- AuPd₂Zn (space group I4/mmm, No. 139): r²SCAN formation energy from the elements -0.36 eV/atom
- SrZn₂GaGe (space group Imm2, No. 44): HSE06 (remark: doubtful: it includes the strain energy of another functional's geometry) formation energy from the elements -0.38 eV/atom
- ScYN₂ (space group P4/nmm, No. 129): PET-OMAD-S (machine-learned potential) formation energy from the elements -1.93 eV/atom
- InGa₃AlAs₅ (space group R3m, No. 160): SevenNet-l3i5 (machine-learned potential) formation energy from the elements -0.34 eV/atom
- LaRhSn₃ (space group I4mm, No. 107): r²SCAN+rVV10+SOC formation energy from the elements -0.73 eV/atom
- Zn₆SeSTe₄ (space group I222, No. 23): PBEsol formation energy from the elements -0.35 eV/atom
- In₃AlP₃As (space group R3m, No. 160): PBEsol formation energy from the elements -0.27 eV/atom
- CdHg₃Se₂STe (space group Cm, No. 8): HSE06 formation energy from the elements -0.36 eV/atom